Simulation summary

[r2SCAN+rVV10] pristine Ru(0001), surface Ru atom (bonded to 9 Ru, and to C and Si of the adsorbate; 0.1 Å above the adsorbate-free surface's top heavy atom) beside reacted SiMe3Cl (split into C3H9Si (on Ru) and Cl (on Ru)), coverage 0.99 per nm² (remark: other products may be lower): smallest bond length d(Ru–Ru) = 2.62 Å, maximum bond distance r_max(Ru–Ru) = 2.75 Å, Ru–C bond length to the adsorbate = 2.54 Å, Ru–Si bond length to the adsorbate = 2.65 Å